| compound | symmetry | theory | result |
|---|---|---|---|
| InNpI4 | #15 | r2SCAN+rVV10 | ⟨V_Bader⟩(In) 32.5 Å^3; ⟨V_Bader⟩(Np) 23.5 Å^3; ⟨V_Bader⟩(I) 50.8 Å^3 |
| YAu4Al3 | #123 | r²SCAN | ⟨V_Bader⟩(Y) 16.8 Å^3; ⟨V_Bader⟩(Au) 26.7 Å^3; ⟨V_Bader⟩(Al) 8.7 Å^3 |
| CrPt12Cu3 | P4/mmm | r²SCAN | ⟨V_Bader⟩(Cr) 9.3 Å^3; ⟨V_Bader⟩(Pt) 16.1 Å^3; ⟨V_Bader⟩(Cu) 9.9 Å^3 |
| Rb2AcUTe4 | #10 | r2SCAN+rVV10 | ⟨V_Bader⟩(Rb) 30.3 Å^3; ⟨V_Bader⟩(Ac) 27.6 Å^3; ⟨V_Bader⟩(U) 25.4 Å^3; ⟨V_Bader⟩(Te) 53.8 Å^3 |
| Hf6ZnIn5 | #65 | r²SCAN | ⟨V_Bader⟩(Hf) 18.3 Å^3; ⟨V_Bader⟩(Zn) 19.1 Å^3; ⟨V_Bader⟩(In) 24.1 Å^3 |
| NaZnCrF6 | #163 | r2SCAN+U | ⟨V_Bader⟩(Na) 8.4 Å^3; ⟨V_Bader⟩(Zn) 8.7 Å^3; ⟨V_Bader⟩(Cr) 7.5 Å^3; ⟨V_Bader⟩(F) 14.8 Å^3 |
| C14H8O3 | #15 | r2SCAN+rVV10 | ⟨V_Bader⟩(C) 9.1 Å^3; ⟨V_Bader⟩(H) 6.4 Å^3; ⟨V_Bader⟩(O) 16.6 Å^3 |
| Cs2Mg2InCl7 | I4/mmm | r2SCAN+rVV10 | ⟨V_Bader⟩(Cs) 36.7 Å^3; ⟨V_Bader⟩(Mg) 5.5 Å^3; ⟨V_Bader⟩(In) 29.4 Å^3; ⟨V_Bader⟩(Cl) 30.6 Å^3 |